compound  symmetry  theory  net moment [μB per atom]
YVO2(SeO3)2  P21/c  HSE06  0.0
orthorhombic Lu2Se2S  Immm  HSE06+D3  0.0